Calculated properties

1. GdYP2 in R-3m: r2SCAN density of states within about 0.2 eV of the Fermi level 0.073 states/eV per atom, spin polarisation near the Fermi level 36.58 %, largest spin moment on one atom 7.006 μB
2. orthorhombic Sn₄Pd in Ccce: r2SCAN (remark: doubtful) density of states within about 0.2 eV of the Fermi level 0.317 states/eV per atom
3. monoclinic TaInCl₈ in P2, fixed LuTaCl₈ cell: PBE+D3(BJ) theoretical band gap 2.20 eV
4. orthorhombic MoW₃Se₈ in Pmm2, ε_[010] = +2.4%, uniaxial: PET-OMat-S+D3(BJ) (machine-learned potential) energy relative to the unstrained cell 1.779 meV/atom, uniaxial stress, positive in tension 1.124 GPa
5. hexagonal ZrC in P6₃mc, biaxially strained by -3% in the (0001) plane: PBEsol hole mass (harmonic mean over directions) 0.960 m_e, energy relative to the unstrained cell 15.02 meV/atom, mean in-plane stress, positive in tension -5.301 GPa
6. hexagonal MoTi₃S₈ in P6̄m2, ε_[112̄0] = +0.8%, uniaxial: GFN1-xTB (tight binding) volume 17.4 Å³/atom
7. NaTaSO2 in P4/mmm, -1% biaxial strain in the (110) plane: WC theoretical band gap 1.35 eV
8. trigonal Zr₃Se₂Te₄ in P3m1: PBE+D3(BJ) density of states within about 0.2 eV of the Fermi level 0.287 states/eV per atom